According to r²SCAN, Rb2Na2STe (space group P4mm, tetragonal) (lattice fixed to that of Cs2Na2STe) has an average nearest-neighbor distance of 3.215 Å and a d_avg (Rb site to first-shell neighbours) of 3.899 Å.
According to HSE, BaSr5SPo3Te2 (space group Cm, monoclinic) has a ΔEf of -1.9 eV per atom.
At the GGA-PBEsol level, Co2FePd5 (space group I4/mmm, tetragonal) shows a min. optical phonon freq. at Γ (imag. as negative) of 108.3 cm⁻¹.
According to TASK, Cs2LiAlH6 (space group P-3m1, trigonal) (remark: doubtful) has a harmonic average of the effective mass of holes over crystal directions of 1.506 m0.